Calculated properties

As2BaO6 in C2/c, -0.75% uniaxial strain along [001] by HSE -> lattice constant a 7.377 Å, lattice constant b 17.88 Å, lattice constant c 4.964 Å, density 4.956 g/cm³, mean distance to the nearest neighbour 1.847 Å, shortest distance from O to its first shell of neighbours 1.651 Å
Al4Ba2Ga3Ge in P-4m2, +3% biaxial strain in the (001) plane by HSE -> volume 24 Å³ per atom
Hg2P2Sr in P-3m1 by PET-MAD-S 1.6 (machine-learned potential) -> formation energy -0.4 eV per atom
Sr2AlNbO6 in Fm-3m, -1.5% biaxial strain in the (001) plane by LMBJ (remark: doubtful) -> hole mass (harmonic mean over directions) 1.317 m_e
Ag4O5S in I4/m by r²SCAN -> density of states within about 0.2 eV of the Fermi level 0.527 states/eV per atom
AlSnV6 in P3 by r2SCAN+D3(BJ)-ATM -> density of states within about 0.4 eV of the Fermi level 1.192 states/eV per atom, energy relative to the Pm-3 order -22.30 meV/atom
Cd4Se7TeZn4 in Pmm2 by Stillinger-Weber (force field) -> volume 26 Å³ per atom
Al2HfMnO6 in R3 by GW (G0W0@r2SCAN) (remark: not the ground state) -> calculated band gap 5.1 eV
Ba2CaSSe3Sr in Pm by HSE -> calculated band gap 2.9 eV
Ge3Sn in I-42d by TM (remark: doubtful: it includes the strain energy of another functional's geometry) -> formation energy 0.0 eV per atom
BiLa2Te in Cmme, +0.75% biaxial strain in the (001) plane by r²SCAN -> lattice constant a 9.381 Å, lattice constant b 13.26 Å, lattice constant c 9.244 Å, density 7.095 g/cm³, mean distance to the nearest neighbour 3.288 Å, shortest distance from Te to its first shell of neighbours 3.286 Å
Fe8MnNi3 in Pmmm, on the lattice of MnFe8Pd3 by r²SCAN -> magnetic moment 2.5 μB per atom